First-principles data

Calculations on an In atom (bonded to 6 O; 3.34 Å from the defect) at an O vacancy (charge 0; the missing O was bonded to 3 In; nearest metals In at 1.6 Å, In at 1.9 Å, In at 2.3 Å, In at 3.3 Å and In at 3.5 Å) in amorphous In-Ga oxide (In:Ga = 2:1) with LAK on r2SCAN geometries (remark: such values missed their lab check, which had only other elements; a learned potential made the glass) yield a quadrupole coupling C_Q of ¹¹⁵In of 218 MHz.

With HSE06 (relaxed in HSE06), we obtain for self-trapped holes (a peroxide at charge +2) in amorphous In-Ga-Zn oxide (In:Ga:Zn = 2:1:2) (remark: a learned potential made the glass; not checked against measurements, and a related check on crystals missed) a standard deviation over sites at the top of the valence band of the effective correlation energy U of 0.31 eV.

Calculations on Fe_Ga–F_O in monoclinic gallium(III) oxide (charge 0, spin 2, on the O site with 3 Ga at a mean 1.91 Å and the Ga site with 6 O at a mean 2.00 Å, about C1 symmetry, nucleus: O with 2 Ga at 1.81 to 1.82 Å and 1 Fe at 1.98 Å, 1.98 Å from the atom with the most spin) with r2SCAN on HSE06 geometries yield a quadrupole coupling eQVzz/h of ¹⁷O of 5.78 MHz and a net spin on the atom (in its Voronoi cell) of 0.075 electrons.

With r2SCAN on HSE06 geometries, we obtain for Ir_Al in corundum (aluminum oxide) (charge -1, spin 1/2, about C1 symmetry, nucleus: O with 3 Al at 1.78 to 1.93 Å and 1 Ir at 2.27 Å, 2.27 Å from the atom with the most spin) a quadrupole coupling eQVzz/h of ¹⁷O of 2.09 MHz and a net spin on the atom (in its Voronoi cell) of 0.131 electrons.

Calculations on amorphous indium gallium oxide (In:Ga = 3:1 in atomic ratio) with interstitial oxygen (at a site where it rests at charge 0 as a peroxide ion, with O bonded to In at 2.11 Å, In at 2.13 Å, and O bonded to In at 2.12 Å, Ga at 2.14 Å) with DD-PBE0 (remark: a learned potential made the glass; not checked against measurements, and a related check on crystals missed; a single hole may be bound too weakly; one site in one model; includes a lasting rearrangement of the glass) yield an effective correlation energy U of -0.40 eV.

Calculations on substitutional N on an O site near the amorphous HfO2/amorphous InGa3Zn2O8 interface (1.1 Å into the amorphous HfO2 from interface 1, at a site bonded to 3 Hf, Fermi level at the VBM of amorphous InGa3Zn2O8, against N2 molecules and O2 molecules) with HISS (remark: one site in one model; not checked against measurements) yield a formation energy (charge 0) of 5.47 eV and a formation energy (charge -1) of 8.26 eV.

With r2SCAN+rVV10, we obtain for tetragonal (P42/nmc) HfO2 doped with Sr on 3.12% of the cation sites, with compensating vacancies on 1.56% and uncompensated vacancies on 1.56% of the O sites (stress-free, one quasi-random Hf31SrO62 cell) (remark: the tetragonal cell is distorted, and is tetragonal only on average) a mean Bader charge of Sr of 1.60 e, a mean Bader charge of Hf of 2.69 e and a mean Bader charge of O of -1.37 e.

With r2SCAN, we obtain for tantalum trialuminide (space group I4/mmm) (D022 structure, in shear on (001) along [110], other stresses relaxed) a stiffness of the softest long-wavelength acoustic wave (at 14% shear strain) of 44.3 GPa and a stiffness of the softest long-wavelength acoustic wave (at 17.5% shear strain) of 30.9 GPa.